Q: What does DFT-HSE06 give for HoAlTeO6 (No. 163) (remark: 4f levels left out)?
A: The theoretical E_g is 5.58 eV.

Q: What does r2SCAN+rVV10 give for AgAl5Te8 (No. 5)?
A: The Pugh's ratio B/G is 1.83, the speed of longitudinal sound waves is 3.56 km/s, the shear-wave speed c_s is 2.00 km/s, the v_m is 2.23 km/s, the Debye temperature is 211 K and the minimal lattice thermal conductivity (k_min) is 0.43 W/m-K.

Task: estimate the r2SCAN+U result for NaBa4Pu3O12 (No. 12).
Answer: volume per atom 16.5 Å3/atom

Task: estimate the r2SCAN shifted to the HSE06 gap result for PdSn(BO3)2 (P-1).
Answer: photon energy at which the direct absorption coefficient reaches 1 μm⁻¹ 3.29 eV, theoretical absorption threshold measured from the band-gap energy 0.21 eV, photon energy at which the direct absorption coefficient reaches 10 μm⁻¹ 5.01 eV, direct optical absorption coefficient α at λ = 589 nm 0.00 per μm and ideal PCE at 0.5 μm absorber thickness (direct transitions only) 2.0 %

Task: estimate the DFT-r2SCAN result for La3Ni8Zn3 (No. 71).
Answer: formation energy from the elements -0.27 eV per atom

Q: What does DFT-HSE06 give for KLiCrO4 (No. 33)?
A: The theoretical E_g is 4.29 eV.

Q: What does DFT-r2SCAN give for Y4RuPt (C2/c)?
A: The L* (CIELAB colour) is 74, the CIE a* is 2, the b* is -1 and the CIE 1976 a,b chroma is 2.

Q: What does DFT-r2SCAN give for NiAs-type NbS (P63/mmc)?
A: The hyperbolic bandwidth is 0.00 eV and the average interband ε₂ between 800 and 2500 nm is 34.

Task: estimate the r2SCAN + SOC result for Rb2CdZn2Se4 (No. 12).
Answer: valence-band spin splitting 0.00 meV, valence-band spin-splitting strength α_v 0.00 eV Å, spin splitting of the conduction band 0.00 meV and spin-splitting coefficient α_CB 0.00 eV Å

Q: What does r2SCAN+U+rVV10 give for MgV6O5F19 (P1)?
A: The principal component of the electric field gradient at the magnesium site is -1.24 ×10²¹ V/m², the Mg-site field-gradient asymmetry parameter is 0.64, the magnitude of the Mg quadrupole coupling constant is 5.99 MHz and the highest Mg NQR frequency is 1.68 MHz.

Task: estimate the DFT-r2SCAN result for Cs2Ti6O13 (No. 12).
Answer: average net Bader charge per Cs atom 0.87 e, average net Bader charge per Ti atom 2.32 e and average net Bader charge per O atom -1.21 e

Q: What does DFT-r2SCAN give for Sc7Ir2Se2 (No. 44)?
A: The absorption cross section per particle volume (C_abs/V) for a small sphere immersed in water, 400 to 700 nm is 16 μm²/μm³ and the absorption cross section per particle volume (C_abs/V) for a small sphere immersed in water, 700 to 1350 nm is 6.3 μm²/μm³.

Q: What does r2SCAN+U give for TbCrO3 (No. 62)?
A: The elastic modulus c11 is 333 GPa, the elastic modulus c12 is 133 GPa, the elastic modulus c13 is 171 GPa, the elastic modulus c22 is 360 GPa, the elastic modulus c23 is 126 GPa and the elastic modulus c33 is 323 GPa.

Q: What does DFT-r2SCAN give for Nb2Ru (P-3m1)?
A: The ρλ product along the least favorable axis is 13.9 ×10⁻¹⁶ Ω m².

Q: What does r2SCAN+U give for CeCm3(PO4)4 (No. 8)?
A: The site-resolved magnetic moment (Ce) is -0.95 Bohr magnetons.

Task: estimate the r2SCAN+rVV10 result for C18H13Br3N2O (No. 2).
Answer: formation energy from the elements -0.02 eV per atom

Task: estimate the DFT-r2SCAN result for the 119Sn Mössbauer spectrum of Zr5SnSb3 (P63/mcm).
Answer: δ_IS (Sn, rel. to CaSnO3 or SnO2) 1.87 mm/s, quadrupole splitting (QS) at the Sn site -1.46 mm/s, principal component of the electric field gradient at the tin site 17.6 ×10²¹ V/m² and Sn-site field-gradient asymmetry parameter 0.00

Task: estimate the DFT-HSE06 result for Ra3ZnGe2O8 (No. 164).
Answer: theoretical smallest direct gap 4.79 eV, theoretical energy gap including spin-orbit interaction 4.59 eV and theoretical lowest direct bandgap including spin-orbit interaction 4.59 eV

Task: estimate the DFT-r2SCAN result for AgPd2F6 (No. 12).
Answer: formation energy from the elements -1.32 eV per atom

Q: What does r2SCAN+rVV10 give for Sr3GeS4 (No. 47)?
A: The volume per atom is 25.5 Å3/atom.

Q: What does DFT-HSE06 give for La3Hf2O4N3 (Imm2)?
A: The theoretical smallest direct gap is 2.88 eV, the theoretical energy gap including spin-orbit interaction is 2.86 eV and the theoretical lowest direct bandgap including spin-orbit interaction is 2.86 eV.

Q: What does DFT-r2SCAN give for AgGaCr2O8·2H2O (No. 2)?
A: The hole mass m_h at 23 degrees from [110] is 7.8 m₀, the hole effective mass m_h* at 15° from [010] is 13 m₀ and the hole effective mass m_h* at 10° from the (001) normal is 42 m₀.

Task: estimate the r2SCAN+rVV10 result for BaSb2F12 (No. 2).
Answer: magnitude of the Sb quadrupole coupling constant 38.3 MHz and highest Sb NQR frequency 10.4 MHz

Task: estimate the r2SCAN shifted to the HSE06 gap result for tetragonal scheelite BiVO4.
Answer: long-wavelength limit of the optical refractive index n_∞ 2.47, electronic part of the relative permittivity (ε_el) 6.11, real part of the complex refractive index at 589 nm 2.61, zero-frequency electronic birefringence Δn(0) 0.155, birefringence (λ = 589 nm) 0.210 and V-number 13
Measurements on BiVO4 (phase not stated) find a refractive index of 2.45 (at 670 nm, mean index).